Simulation summary

crystal	symmetry	theory	remark	highest phonon wavenumber at q = 0 (without LO–TO splitting) [cm-1]
Cu2(OH)3Cl	C2/m	r²SCAN	has imaginary modes; without LO-TO splitting	3497
Y2Ti2O5Se2	I4/mmm, no. 139	r²SCAN	without LO-TO splitting	858
Nb2Ni3S8	Pbam, no. 55	r²SCAN	without LO-TO splitting	425
La2Rh3Si5	Ibam, no. 72	r²SCAN	without LO-TO splitting	369